r²SCAN+rVV10 gives a freestanding HfO2 membrane with (001) faces and 6 cation layers, derived from the polar oIII polymorph (Pca2_1) (polar axis c, with 2 × (OH⁻ added on the positive face and H⁺ added on the negative face) per 26 Å² cell, faces named by its polarization as cut) (remark: not checked against measurements; the film left that phase as it relaxed, and what it became depends on the search) a mean M–(μ_2-O) bond distance on the face with positive bound charge of 1.99 Å, a mean net Bader charge of O coordinated to 2 metal atoms at the positive polar face of -1.27 e, a mean M–(μ_3-O) bond distance on the face with positive bound charge of 2.10 Å, a mean net Bader charge of O coordinated to 3 metal atoms at the positive polar face of -1.32 e, an average cation–OH bond length for 2-fold coordinated OH on the positive polar surface of 2.17 Å and a mean Bader charge of μ_2-OH on the face at the positive end of the polarization of -0.67 e.

r²SCAN+rVV10 predicts that the reaction N-H* + SiMe3(NMe2) → N-SiMe3* + HNMe2 (SiMe3(NMe2) = (dimethylamino)trimethylsilane) on amorphous Si3N4 with 4.3 NH2 and 4.3 NH per nm² (1.16 nm² cell) (remark: one patch of a glass that a learned potential made; the slab has a lower form) has a partial charge of the reacting H atom at the transition state from Bader analysis of 0.51 e and a partial charge of the reacting Si atom at the transition state from Bader analysis of 2.96 e.